Computed values

## Ba2NiIrO6 (I4/mmm)
r2SCAN+U results
volume: 13.1 Å³/atom

## Fe2VAl (P-3m1)
r²SCAN results
volume: 11.3 Å³/atom